Calculated properties

Formula; Space group; Case; Theory; Median free path (heat carriers) [nm]; Median speed (heat carriers) [km/s]; Median lifetime (heat carriers) [ps]
hexagonal ZnIn2S4; P-3m1, no. 164; evaluated at temperature T = 300 K; r2SCAN+rVV10; 32; 2.1; 15
Rb2Tl2PdO6; C2/m, no. 12; evaluated at temperature T = 300 K; r²SCAN; 23; 2.2; 10